Compound & Space group & System & Functional & Remark & Result \\
\hline
a-InGaZnO$_4$ obtained at a quenching rate of 3 K ps⁻¹ & - & O atom (bonded to 1 In, 1 Ga and 1 Zn; 2.79 Å from the defect) at an O vacancy with one H 4.4 Å away (charge +1; as H on metal; the missing O was bonded to 2 Ga and 1 Zn; the metals nearest to the vacant site are Ga at 1.8 Å, Ga at 2.0 Å, Zn at 2.7 Å, Zn at 2.9 Å and Zn at 3.2 Å) & r2SCAN & not checked against measurements; a learned potential made the glass; without the cell's charged background, about 0.2 eV higher per unit of positive charge; with the core hole its sign may differ & O 1s XPS binding energy shift (initial-state approximation) referenced to the mean of all O sites in the defect-free film -0.21 eV; defect-induced initial-state shift in the O 1s binding energy of the same atom 0.14 eV \\
perovskite-structured KTaO$_3$ & - & (111) film at 0% biaxial strain, space group Pm-3m, pseudocubic axes a ≤ b ≤ c & PBEsol & the same calculation in PBEsol on the r2SCAN+rVV10 structure missed its lab check & optical dielectric constant along the a axis 5.47; ε$_∞$ along b 5.47; high-frequency dielectric constant along c 5.47 \\
MoBr$_4$* + Si* → MoBr$_3$* + SiBr* on Mo$_3$Si(110) (Si termination, precovered with 8.9 Si per nm²) & - & 1.35 nm² surface supercell & rev-vdW-DF2 & this method missed its lab check on clean surfaces' barriers; an adsorbed state may be short-lived; only an estimate, as no saddle converged & E$_a$ relative to separately adsorbed reactants 0.77 eV \\
4H-silicon carbide & - & complex formed by carbon-site sulfur and silicon-site vanadium, 4H polytype, charge +1, spin 1, on the quasi-cubic site of C and the quasi-cubic site of Si, about C3v symmetry, nucleus: Si with 4 C at 1.84 to 1.90 Å, 3.16 Å from the atom with the most spin, mean of 6 alike & PBEsol on HSE06 geometries & - & integrated spin magnetization in the atom's Voronoi volume 0.009 electrons \\
gas-phase reaction GaHF$_2$ + H$_2$ → GaH$_2$F + HF & - & - & transition-state theory with Eckart tunneling on r2SCAN-D4//ωB97X-D3(BJ) & the same calculation in ωB97M-V missed its lab check on rates & log10(k$_∞$/cm³ molecule⁻¹ s⁻¹) at 100 °C -24.5; log10(k$_∞$/cm³ molecule⁻¹ s⁻¹) at 200 °C -21.8; log10(k$_∞$/cm³ molecule⁻¹ s⁻¹) at 300 °C -20.0; log10(k$_∞$/cm³ molecule⁻¹ s⁻¹) at 400 °C -18.7 \\
zirconium & P6$_3$/mmc, no. 194 & vacancy-assisted osmium migration, substitutional on the Zr site, paired with V_Zr & RPBE on r2SCAN geometries & not checked against measurements & barrier to migration parallel to the (001) plane 1.00 eV; upper-bound activation energy for migration in three dimensions 1.19 eV; highest saddle-point energy for solute jumps, relative to the most stable solute–vacancy pair 1.00 eV; E$_b$(solute–vacancy), with E$_b$ > 0 for attraction 0.27 eV \\
PbSnSSe monolayer of the SnS structure type whose top side carries Sn and S and whose bottom side carries Pb and Se & - & PE phase, fixed FE cell & r2SCAN & not checked against measurements & total-energy difference E − E(polar) 136.97 meV per 4-atom cell \\
Al1 Os1 & Pm-3m, no. 221 & free-standing 2.97 nm thick (110) film, at 300 K, for charge transport in the [1-10] direction in a slab of 14 atomic planes & RPBE on rescaled r2SCAN geometries & not checked against measurements & ballistic Landauer conductance per width 36.1 G₀/nm; ballistic conductance normalised to cross-sectional area 0.933 ×10¹⁵ S/m²; (G$_{bal}$/A)/(G$_{bal}$/A)_bulk 0.700; CRTA conductivity divided by the bulk value at identical τ 0.539 \\
gas-phase CH$_4$ activation by IrCl(CO)$_3$ through oxidative addition to yield IrH(CH$_3$)Cl(CO)$_3$ & - & - & transition-state theory with Eckart tunneling on PW6B95-D3(BJ)//ωB97X-D3(BJ) & the same calculation in ωB97M-V missed its lab check on rates; may be far slower at low pressure & log10(k$_∞$/cm³ molecule⁻¹ s⁻¹) at 100 °C -34.7; log10(k$_∞$/cm³ molecule⁻¹ s⁻¹) at 200 °C -30.1; log10(k$_∞$/cm³ molecule⁻¹ s⁻¹) at 300 °C -27.0; log10(k$_∞$/cm³ molecule⁻¹ s⁻¹) at 400 °C -24.8 \\
amorphous In-Ga oxide (In:Ga = 1:2) & - & In atom (with a share of the trapped electrons; neighbours O at 2.19, 2.20 and 2.46 Å; nearest metal In at 3.01 Å; 2.85 Å from the defect) at interstitial H (charge -1; as a hydroxyl; nearest metals Ga at 2.5 Å, Ga at 2.6 Å, In at 2.9 Å, In at 3.1 Å and Ga at 3.3 Å) & r2SCAN & a learned potential made the glass; it may ionize in a larger cell; metals trap two of the electrons, and in HSE06 such forms are almost never as stable as charge +1 & Δn$_s$ in the atomic sphere relative to the same atom without the defect 0.35 \\
wurtzite AlN & P63mc & Ta on Al's site, charge +1, spin 1/2, about Cs symmetry, nucleus: Al with 4 N at 1.86 to 1.93 Å, 2.99 Å from the atom with the most spin, mean of 2 alike & PBEsol on HSE06 geometries & the isotropic part lacks core polarization & ²⁷Al Fermi contact coupling A$_{iso}$ 9.13 MHz; b(²⁷Al) = (A$_∥$ − A$_{iso}$)/2 0.36 MHz \\
thermal (plasma-free) ALD of Ru on Ru(10-15), Ru(Me-amd)2(CO)$_2$ + SiH$_4$ chemistry & - & doses: 10 Pa for 2 s then 100 Pa for 10 s, with 5 s purges, Me-amd: N,N'-dimethylacetamidinate & a mean-field microkinetic model on optB88-vdW//rev-vdW-DF2 (worse than guessing on published processes) & this model missed its lab check; every site acts as a step edge in the model; the precursor already loosens a ligand as it lands; the model has no sink for the precursor's carbon, so any that stays limits growth; saturation is unsure, as dense layers rebuild the surface; no growth of Ru, with solid Ru2Si3 favoured; that may be false, as this functional puts deposition too far uphill & net Ru deposition per ALD cycle at 200 °C 0.016 atoms/nm² \\
rhodium (100) surface, bare before adsorption, with 3.5 × 10¹⁴ I atoms/cm² adsorbed & - & surface unit cell of 1.15 nm² & rev-vdW-DF2//r2SCAN+rVV10 & r2SCAN+rVV10 missed its lab check on level shifts; r2SCAN+rVV10's magnetism here may be an artefact & electronic work function 4.35 eV; shift in work function (ΔΦ) caused by the surface modification -1.03 eV \\
Ga on Si's site near the interface of amorphous SiO2 on amorphous InGaZnO4 & - & 5.7 Å into the amorphous SiO2 from interface 1, at a site bonded to 4 O & r2SCAN & one site in one model; shallow levels aren't counted & stable charge state q for any E$_F$ in the a-InGaZnO$_4$ gap -1 e \\
clean InP(110) surface with an adsorbed Co_3 cluster & - & lowest-energy configuration found, surface reaction allowed & r2SCAN+rVV10 & this method missed its lab check; may include a change of the surface itself; an atom lies within the surface; it reacts with the surface, and a lower structure may well be missing; the reference is hcp Co, though this method puts fcc lower & E$_{form}$ per atom (vs. bulk metal) 0.90 eV \\
clean aluminum (111) surface & - & ordered monolayer of the phosphonic acid C2H7O3P (R-PO(OH)2 → RPO3H* + ½ H2, R = ethyl), 3.63 molecules/nm², 1 per cell & optB88-vdW on rev-vdW-DF2 geometries & not checked against measurements; noisy by about 0.05 eV & Φ$_{bare}$ 4.23 eV \\